First-principles data

Task: estimate the HSE06-D3(BJ)//r2SCAN+rVV10 result for the reaction Zr* + 4 F* + 2 C2H6(g) → Zr vacancy + ZrF2(C2H5)2(g) + 2 HF(g) at a top Zr atom (originally bonded to 6 F) on β-ZrF4(100) (1.54 nm² cell) (remark: r2SCAN+rVV10 missed its lab check on which materials etch).
Answer: overall reaction energy per atom removed 7.89 eV

Q: What does HSE06-D3(BJ)//r2SCAN+rVV10 give for the reaction Hf* + 4 F* + Hhfac(g) → Hf vacancy + HfF3(hfac)(g) + HF(g) at a top Hf atom (originally bonded to 5 F and 1 O) on amorphous HfO₂ film surface carrying 6.7 fluorine atoms per nm² (A = 1.19 nm² per surface cell) (remark: r2SCAN+rVV10 missed its lab check on which materials etch; one patch of a glass that a learned potential made; the surface is metastable, as it has a lower form)?
A: The overall reaction energy per atom removed is 3.87 eV.

Q: What does HSE06-D3(BJ)//r2SCAN+rVV10 give for the reaction Al* + 3 F* + 3 Ga(NMe2)3(g) → Al vacancy + Al(NMe2)3(g) + 3 GaF(NMe2)2(g) at a top Al atom (originally bonded to 2 O and 2 F) on amorphous Al₂O₃ film surface carrying 7.2 fluorine atoms per nm² (A = 1.11 nm² per surface cell) (remark: r2SCAN+rVV10 missed its lab check on which materials etch; one patch of a glass that a learned potential made; the surface is metastable, as it has a lower form)?
A: The overall reaction energy per atom removed is 4.14 eV.

Q: What does rev-vdW-DF2//r2SCAN+rVV10 give for the reaction Al* + 3 F* + 3 SiH4(g) → Al vacancy + AlH3(g) + 3 SiH3F(g) at a top Al atom (originally bonded to 5 F) on α-AlF₃(112̄0) surface (A = 1.39 nm² per surface cell) (remark: r2SCAN+rVV10 missed its lab check on which materials etch)?
A: The overall reaction energy per atom removed is 5.33 eV.